Computed values

Crystal	Space group	System	Functional	Remark	Result
La$_{2}$Ni$_{2}$Al	Immm	-	HSE06	-	computed band gap 0.00 eV
InGa$_{2}$Al$_{2}$Sb$_{5}$	I$\bar{4}$m2	-	PBEsol	-	volume 30.0 Å³/atom
Ba$_{2}$VS$_{2}$Se$_{2}$	I4/mmm	-	PBEsol+DMFT	-	computed band gap 0.00 eV
HfZrPtTe$_{6}$	Cm	-	r2SCAN+rVV10	-	density 7.653 g/cm³; mean distance to the nearest neighbour 2.759 Å; lattice constant a 15.38 Å; lattice constant b 3.986 Å; lattice constant c 9.165 Å; β of the conventional cell 108.1 °
Zr$_{2}$CO	P4/mmm	-	r2SCAN	-	volume 12.5 Å³/atom
BaTeF$_{6}$	C2/m	in the SrTeF$_{6}$ lattice	rev-vdW-DF2	doubtful: a control may not isolate what it is meant to, or may not be quite as described	computed smallest direct gap 4.214 eV
CoIn	Pm$\bar{3}$m	-	LDA	-	volume 14.0 Å³/atom
LaZnAs	P3m1	-	PBEsol	doubtful	phonon-limited resistivity at 300 K 51.1 μΩ cm
Ru2NiPdP2	P-4m2	-	SevenNet-0 (machine-learned potential)	-	volume 14.1 Å³/atom
HfNi4Al3	P4/mmm	-	HISS	-	computed band gap 0.00 eV
LiNbO2	P63/mmc	+2% biaxial strain in the (10-10) plane	LDA	-	energy relative to the unstrained cell 8.074 meV/atom; mean in-plane stress, positive in tension 7.034 GPa
MgZn$_{3}$Se$_{2}$Te$_{2}$	P3m1	biaxially strained by -2.4% in the (0001) plane	HSE06	without LO-TO splitting	highest zone-center phonon frequency 316 cm-1